First-principles data

- Mg2ZnS2Se (Cmc21), Bi(Zn), 1/8 substitution: DFT (LDA) (remark: doubtful: it includes the strain energy of another functional's geometry) energy of substitution 2.91 eV
- ScHfRhZn (P4mm): MS0 DOS within ~0.4 eV of E_F 0.643 states/eV per atom
- PtIn2 (Fm-3m): MS-PBEl DOS within ~0.4 eV of E_F 0.415 states/eV per atom
- (110) MgZnS2 surface (I-42d), 3.9 Å thick: BLYP (remark: doubtful: it includes the strain energy of another functional's geometry) specific surface energy 0.39 J/m2
- W3Mo (Fm-3m), Re substituting for W (next to 8 W), 1 in 24: r2SCAN+SOC energy of substitution -0.01 eV
- Hf3Ti2S10, P(S) (site 3 of 5) in a sheet, 1/20 substitution: DFT-HSE06 (remark: doubtful: the k-mesh, or the interpolation on it, may be too coarse) calculated width of the largest electronic gap close to E_F 1.098 eV
- Al2Se3 (dialuminum triselenide) (Imm2), (110) slab, 18.1 Å thick: HSE03 calculated minimum direct energy gap 2.768 eV; vs measured: bulk Al2Se3 (defect wurtzite, P63mc): band gap = 3.1 eV (300 K)
- Pt2AgSe4 (P2/m): TASK calculated width of the largest electronic gap close to E_F 0.541 eV, calculated ε(lowest unoccupied) − ε(highest occupied) 0.541 eV